DFT results

Formula, Case, Functional, Density of states within about 0.2 eV of the Fermi energy [states/eV per atom]
BPt2, "(010)-oriented film, about 8 Å thick, with Ni for the outermost Pt", WC, 0.511